Simulation summary

When C substituting for O (C_O) in α-quartz silica (N↑ − N↓ equivalent to 1 μB at q = +1 and 2 μB at q = 0, higher-lying local minimum at q = +1) is calculated with HISS (remark: one charge is never the lowest (negative U); this method missed its lab check), the (+1/0) charge transition level above the VBM is 1.97 eV and the (+1/0) charge transition level below the CBM is 7.00 eV.

We ran HISS on an interstitial W atom (W_i) in 4H-silicon carbide (total spin moment of 0 μB in the +2 charge state and 1 μB in the +1 charge state) (remark: this method missed its lab check) and found that its (+2/+1) charge transition level above the VBM is 1.48 eV and its (+2/+1) charge transition level below the CBM is 2.20 eV.

When N substituting for O (N_O) in triclinic ordered Hf0.5Zr0.5O2 (space group P-1, no. 2) (chemically ordered alloy, 2i lattice site, neighbour shell of 1 Hf, 2 Zr and 1 O with mean radius 2.20 Å) is calculated with G0W0@r2SCAN + r2SCAN relaxation energies (remark: an unsure finite-size correction; the host's gap may be too narrow; not converged with the cell's size; not checked against measurements), the (+5/+4) charge transition level above the VBM is 0.56 eV and the (+4/+2) charge transition level above the VBM is 1.38 eV.

We ran r2SCAN+rVV10 with spin–orbit coupling on Mo-site Pt in free-standing 2H-MoSe2 single layer (remark: such values missed their lab check) and found that its (+2/+1) charge transition level above the VBM is -0.69 eV, its (+2/+1) charge transition level below the CBM is 2.15 eV, its vacuum-aligned ε(+2/+1) is -6.17 eV, its (-1/-2) charge transition level above the VBM is 1.89 eV, its (-1/-2) charge transition level below the CBM is -0.43 eV and its vacuum-aligned ε(-1/-2) is -3.59 eV.

When Ge on Se's site in free-standing monolayer GeSe (puckered) is calculated with r2SCAN+rVV10 with spin–orbit coupling (remark: depends on the cell's size; an unsure charge correction; such values missed their lab check), the (+2/+1) charge transition level above the VBM is -0.71 eV, the (+2/+1) charge transition level below the CBM is 2.27 eV and the vacuum-aligned ε(+2/+1) is -5.68 eV.

When Sc substituting for Ta (Sc_Ta) in B-tantalum pentoxide is calculated with G0W0@r2SCAN + r2SCAN relaxation energies (remark: less sure for a partly filled d or f shell; a charge may not be stable; the host's gap is unsure; not converged with the cell's size; not checked against measurements), the (0/-1) charge transition level above the VBM is 1.25 eV.

We ran hybrid DFT (HSE06) on Mg substituting for Si (Mg_Si) in zinc-blende Ge0.5Si0.5 (remark: may be too deep) and found that its (0/-1) charge transition level above the VBM is 0.44 eV, its (0/-1) charge transition level below the CBM is 0.65 eV, its (-1/-2) charge transition level above the VBM is 0.69 eV and its (-1/-2) charge transition level below the CBM is 0.40 eV.

We ran hybrid DFT (HSE06) on P substituting for Al (P_Al) in monoclinic ordered Ga0.125Al0.875N (space group Cm, no. 8) (ordered alloy, Wyckoff position 4b, coordinated by 4 N at an average distance of 1.89 Å) (remark: the host's gap may be too narrow) and found that its (+2/0) charge transition level above the VBM is 3.94 eV, its (+2/0) charge transition level below the CBM is 1.29 eV, its (0/-2) charge transition level above the VBM is 4.69 eV and its (0/-2) charge transition level below the CBM is 0.54 eV.

When a complex of substitutional C_B and a neighboring H adatom in an isolated h-BN monolayer is calculated with dielectric-dependent range-separated hybrid r2SCAN (remark: the same atoms are lower as another defect; such values missed their lab check), the (+2/0) charge transition level above the VBM is 0.66 eV and the vacuum-aligned ε(+2/0) is -7.18 eV.

We ran DD-r2SCAN on N substituting for O (N_O) in monoclinic IGZO (space group P2/m, no. 10) (ordered-cation cell, O site, neighbours 3 In + 1 Zn, d_avg = 2.12 Å, M = 1 μB (q = +4), M = 2 μB (q = +3), metastable at q = +3) (remark: it has rearranged away from the named sites; one charge is never the lowest (negative U); an unsure charge correction) and found that its (+4/+3) charge transition level above the VBM is 3.02 eV and its (+4/+3) charge transition level below the CBM is 1.06 eV.

We ran hybrid DFT (HSE06) on Si substituting for O (Si_O) in baddeleyite-type hafnium oxide (Wyckoff 4e, neighbour shell 3 × Hf + 1 × O, d_avg = 2.19 Å) (remark: a charge may not be stable; the host's gap may be too narrow) and found that its (-2/-3) charge transition level above the VBM is 5.46 eV, its (-2/-3) charge transition level below the CBM is 0.23 eV, its (-3/-4) charge transition level above the VBM is 5.59 eV and its (-3/-4) charge transition level below the CBM is 0.09 eV.

When Ru substituting for Ga (Ru_Ga) in wurtzite gallium nitride (space group P63mc, no. 186) (most stable configuration of each charge state) is calculated with hybrid DFT (HSE06) (remark: the spin is unsure; not checked against measurements), the (0/-1) charge transition level above the VBM is 3.01 eV, the pressure coefficient of the (0/-1) charge transition level with respect to the valence band edge is 23 meV/GPa and the shift per unit pressure of the (0/-1) trap depth measured from the conduction band edge, EC − ET is 15 meV/GPa.

When a Mg–O defect pair (Mg_Si–O_N) in beta-silicon nitride (most stable configuration of each charge state) is calculated with hybrid DFT (HSE06) (remark: not checked against measurements), the (+1/0) charge transition level above the VBM is 0.03 eV, the pressure coefficient of the (+1/0) charge transition level with respect to the valence band edge is -4 meV/GPa and the shift per unit pressure of the (+1/0) trap depth measured from the conduction band edge, EC − ET is 18 meV/GPa.

When a Li–O defect pair (Li_Al–O_N) in wurtzite aluminum nitride (space group P63mc, no. 186) (most stable configuration of each charge state) is calculated with hybrid DFT (HSE06) (remark: the spin is unsure; not checked against measurements), the (+1/0) charge transition level above the VBM is 0.54 eV, the pressure coefficient of the (+1/0) charge transition level with respect to the valence band edge is -6 meV/GPa and the shift per unit pressure of the (+1/0) trap depth measured from the conduction band edge, EC − ET is 50 meV/GPa.

We ran DD-RSH-CAM on an interstitial O atom (O_i) in greenockite (cadmium sulfide) (remark: a lower state may be missing; this method missed its lab check) and found that its (+1/0) charge transition level above the VBM is 1.03 eV and its (+1/0) charge transition level below the CBM is 1.78 eV.

When W on an outer site of N in free-standing monolayer WSi2N4 is calculated with dielectric-dependent range-separated hybrid r2SCAN (remark: such values missed their lab check), the (0/-1) charge transition level above the VBM is 2.07 eV, the (0/-1) charge transition level below the CBM is 1.19 eV and the vacuum-aligned ε(0/-1) is -3.72 eV.

When Pd substituting for Zr (Pd_Zr) in monoclinic zirconia (most stable configuration of each charge state) is calculated with DD-r2SCAN (remark: not checked against measurements), the (-1/-2) charge transition level above the VBM is 2.81 eV, the pressure coefficient of the (-1/-2) charge transition level with respect to the valence band edge is 5 meV/GPa and the shift per unit pressure of the (-1/-2) trap depth measured from the conduction band edge, EC − ET is -3 meV/GPa.

When a magnesium–oxygen divacancy (V_Mg–V_O) in periclase (magnesium oxide) (most stable configuration of each charge state) is calculated with DFT (r2SCAN) (remark: not checked against measurements), the (-1/-2) charge transition level above the VBM is 4.32 eV, the pressure coefficient of the (-1/-2) charge transition level with respect to the valence band edge is 19 meV/GPa and the shift per unit pressure of the (-1/-2) trap depth measured from the conduction band edge, EC − ET is 43 meV/GPa.

We ran DFT (r2SCAN) on an interstitial Sc atom (Sc_i) in c-silicon (most stable configuration of each charge state) (remark: one charge would lose its carrier to a band) and found that its (+3/+2) charge transition level above the VBM is -0.09 eV, its pressure coefficient of the (+3/+2) charge transition level with respect to the valence band edge is -12 meV/GPa and its shift per unit pressure of the (+3/+2) trap depth measured from the conduction band edge, EC − ET is -6 meV/GPa.

We ran hybrid DFT (HSE06) on an interstitial Ru atom (Ru_i) in cubic ordered InAs0.25P0.75 (space group P-43m, no. 215) (alloy with an ordered atomic arrangement) (remark: a lower state may be missing; less sure for a partly filled d or f shell; this method missed its lab check) and found that its (+1/0) charge transition level above the VBM is 0.75 eV and its (+1/0) charge transition level below the CBM is 0.39 eV.

When zirconium atom replacing selenium in a free-standing 1T-ZrSe2 monolayer is calculated with hybrid DFT (HSE06) (remark: depends on the cell's size; the carrier is lower when delocalised; the same atoms are lower as another defect; such values missed their lab check), the (0/-1) charge transition level above the VBM is 1.35 eV, the (0/-1) charge transition level below the CBM is -0.14 eV and the vacuum-aligned ε(0/-1) is -4.83 eV.

We ran DD-r2SCAN on a vacancy–H defect pair (V_Zn–H_i) in wurtzite zinc oxide (most stable configuration of each charge state) (remark: not checked against measurements) and found that its (0/-1) charge transition level above the VBM is 1.16 eV, its pressure coefficient of the (0/-1) charge transition level with respect to the valence band edge is -16 meV/GPa and its shift per unit pressure of the (0/-1) trap depth measured from the conduction band edge, EC − ET is 31 meV/GPa.

When molybdenum ad-atom on a single freestanding sheet of 2H-phase WSe2 is calculated with rev-vdW-DF2 (remark: the same atoms are lower as another defect; such values missed their lab check), the (+1/0) charge transition level above the VBM is 0.67 eV, the (+1/0) charge transition level below the CBM is 0.92 eV and the vacuum-aligned ε(+1/0) is -4.64 eV.

When La substituting for Sn (La_Sn) in rutile tin dioxide (space group P42/mnm, no. 136) is calculated with hybrid DFT (HSE06) (remark: less sure for a partly filled d or f shell; a lower state may be missing; the carriers may be the host's own; a charge may not be stable; the host's gap may be too narrow; not checked against measurements), the (+1/0) charge transition level above the VBM is 0.35 eV and the (+1/0) charge transition level below the CBM is 2.51 eV.